Calculated properties

Pca2_1 HfO₂ (011) slab in vacuum (8 cation layers), polar axis along c, clean surfaces by HSE06 on r2SCAN+rVV10 geometries (remark: not checked against measurements; it may have no barrier to the lower form; only metastable; the k-mesh can miss a band edge) => electron affinity (from the bulk band edge, polarization's positive face) -0.22 eV, electron affinity (from the bulk band edge, polarization's negative face) 1.97 eV
nonpolar o-phase (Pbcn) ZrO₂ (011) film with 12 layers of metal ions and vacuum on both sides, orientation given in the axes of a 5.0 × 5.6 × 5.2 Å cell, both faces clean by r2SCAN+rVV10 (remark: not checked against measurements; the Pbcn crystal isn't quite a minimum; it may have no barrier to the lower form; only metastable; the k-mesh can miss a band edge) => electron affinity (from the bulk band edge, mean of both faces) 1.81 eV